At the r2SCAN level, TbFeSi2 [P21/m] shows a shear modulus of 75 GPa and a Young's modulus of 181 GPa. At the r2SCAN level, RbYP4O12 [P21/c] shows a shear modulus of 37 GPa and a Young's modulus of 94 GPa.